First-principles data

Q: What does optB86b-vdW on r2SCAN geometries give for vacancy-assisted germanium migration in trigonal V2N (space group P-31m, #162) (on the V sublattice, in a pair with one V vacancy) (remark: not checked against measurements; activation energies built on it missed their lab check)?
A: The in-plane migration barrier, (001) plane is 3.27 eV, the upper-bound activation energy for migration in three dimensions is 3.30 eV and the energy of the highest solute–vacancy exchange transition state above the lowest-energy solute–vacancy pair is 3.27 eV.

Q: What does PBEsol give for diffusion of the Ti self-interstitial along the Σ13 (510)[001] symmetric tilt grain boundary in rock-salt TiN (remark: not checked against measurements)?
A: The migration barrier E_m, [001] direction is 0.72 eV.

Task: estimate the r2SCAN result for vacancy-assisted niobium migration in cubic ScAl (space group Pm-3m, #221) (substitutional on the Al site, paired with V_Al) (remark: not checked against measurements; the whole cell distorts, so it may depend on the cell's size; an upper bound; activation energies built on it missed their lab check).
Answer: E_m (3D) 2.93 eV and energy of the highest solute–vacancy exchange transition state above the lowest-energy solute–vacancy pair 2.34 eV

Q: What does optB86b-vdW on r2SCAN geometries give for vacancy-assisted sodium migration in hexagonal Hf (space group P63/mmc, #194) (substitutional on the Hf site, paired with V_Hf) (remark: not checked against measurements)?
A: The E_m (3D) is 1.02 eV, the energy of the highest solute–vacancy exchange transition state above the lowest-energy solute–vacancy pair is 0.39 eV and the solute–vacancy binding energy (positive = attractive) is 0.16 eV.

Q: What does r2SCAN give for vacancy-assisted tin migration in hexagonal HfB2 (space group P6/mmm, #191) (substitutional on the Hf site, paired with V_Hf) (remark: not checked against measurements; an upper bound; activation energies built on it missed their lab check)?
A: The in-plane migration barrier, (001) plane is 5.63 eV, the upper-bound activation energy for migration in three dimensions is 9.28 eV and the energy of the highest solute–vacancy exchange transition state above the lowest-energy solute–vacancy pair is 0.68 eV.

Task: estimate the RPBE on r2SCAN geometries result for Cd migration by the vacancy mechanism in W (space group Pm-3n) (on W's site, paired with a vacancy of W) (remark: not checked against measurements).
Answer: E_m (3D) 3.07 eV, energy of the highest solute–vacancy exchange transition state above the lowest-energy solute–vacancy pair 1.47 eV and solute–vacancy binding energy (positive = attractive) 0.67 eV

Q: What does RPBE give for diffusion of the pair of substitutional S and a vacancy on Al sites along the Σ3 (112)[1-10] symmetric tilt grain boundary in L12 Al3Sc (remark: not checked against measurements)?
A: The migration barrier E_m, [1-10] direction is 1.33 eV, the migration barrier E_m, [11-1] direction is 1.62 eV, the minimum migration barrier over directions, relative to the bulk value is 0.10 eV and the migration barrier in the easiest direction minus the bulk's, plus the segregation energy is -1.39 eV.

Q: What does r2SCAN give for interstitial bromine (Br_{i}) diffusion in quartz-type GeO2 (path: the lowest for long-range travel along one line, charge -1) (remark: not checked against measurements)?
A: The diffusion barrier is 0.20 eV.

Task: estimate the PBEsol on r2SCAN geometries result for vacancy-assisted silver migration in cubic RuTi (space group Pm-3m, #221) (substitutional on the Ti site, paired with V_Ti) (remark: not checked against measurements; an upper bound; activation energies built on it missed their lab check).
Answer: E_m (3D) 2.61 eV and energy of the highest solute–vacancy exchange transition state above the lowest-energy solute–vacancy pair 2.49 eV

Q: What does r2SCAN give for vacancy-assisted nickel migration in cubic Ag (space group Fm-3m, #225) (substitutional on the Ag site, paired with V_Ag) (remark: not checked against measurements)?
A: The E_m (3D) is 0.82 eV, the energy of the highest solute–vacancy exchange transition state above the lowest-energy solute–vacancy pair is 0.82 eV and the solute–vacancy binding energy (positive = attractive) is 0.02 eV.

Task: estimate the r2SCAN result for V migration by the interstitial mechanism in IrO2 (space group P42/mnm) (remark: not checked against measurements).
Answer: activation energy for migration in the [001] direction 0.13 eV, E_m (3D) 1.84 eV and solution energy at the highest saddle point, relative to bulk V -0.58 eV

Task: estimate the r2SCAN result for vacancy-assisted manganese migration in cubic AuAl2 (space group Fm-3m, #225) (substitutional on the Al site, paired with V_Al) (remark: not checked against measurements; activation energies built on it missed their lab check).
Answer: E_m (3D) 1.10 eV and energy of the highest solute–vacancy exchange transition state above the lowest-energy solute–vacancy pair 1.10 eV